Calculated properties

formula	symmetry	system	theory	remark	result	experiment
cubic Sr2AuSb	Fm-3m, cubic	-	HISS+SOC	-	theoretical E_g^dir 0.778 eV	-
tetragonal RbAuC2	P4/mmm, tetragonal	(110) surface plane, 15.8 Å slab	r2SCAN	-	theoretical E_g^dir 2.153 eV	-
rhombohedral Ta2WMoO11	R3m, rhombohedral	ultrathin sheet, 1-layer slab	HSE06	-	theoretical E_g^dir 4.313 eV	-
monoclinic Pb2Cd2S3Te	Cm, monoclinic	(010) surface plane, 8.2 Å slab	HSEsol+SOC	doubtful: the cells may differ in a second way, such as a distortion that only some of them made, so their differences needn't come from the stated change	theoretical E_g^dir 1.961 eV	-
tetragonal BeSnSb2	I-42d, tetragonal	(110) surface plane, 14.9 Å slab	v2-sregTM	doubtful: the gap is so narrow that the bands may be crossed or inverted	theoretical E_g^dir 0.409 eV	-
triclinic SrCuO4	P-1, triclinic	-	HISS	-	theoretical E_g^dir 2.821 eV	-
In2Al3P3Sb2	R3m	(11-20) surface, 4.2 Å film	HISS	-	theoretical E_g^dir 2.593 eV	-
AgCdInS3	Cm	-	HISS	-	theoretical E_g^dir 1.730 eV	-
La2AsSb	P63/mmc	(11-20) surface, 4.4 Å film	PBEsol	-	theoretical E_g^dir 0.748 eV	-
monoclinic NaSO2Br	P2_1/m, monoclinic	-	HSE06	-	theoretical E_g^dir 2.557 eV; hole eff. mass (directional harmonic avg.) 0.782 mₑ	-
monoclinic Ge2Si3	C2/c, monoclinic	(001) surface plane, H-terminated 9.3 Å slab	LDA	-	theoretical E_g^dir 1.815 eV	-
triclinic Re2S3Se	P-1, triclinic	ultrathin sheet, 1-layer slab	N12-SX	-	theoretical E_g^dir 1.894 eV	-
ilmenite-type magnesium titanium trioxide	-	(10-11) surface plane, 16.7 Å slab	HSE06	-	theoretical E_g^dir 5.175 eV	bulk MgTiO3 (geikielite, R-3): band gap = 3.7 eV
monoclinic Y3Sc2InN6	C2/m, monoclinic	(100) surface plane, 10.0 Å slab	PBEsol	-	theoretical E_g^dir 0.858 eV	-
rhombohedral HfSn2S3Se3	R3, rhombohedral	ultrathin sheet, 1-layer slab	HSEsol	-	theoretical E_g^dir 1.683 eV	-
monoclinic Ag2PdO2	C2/m, monoclinic	(110) surface plane, 5.6 Å slab	GW (G0W0@r²SCAN)	-	theoretical E_g^dir 1.093 eV	-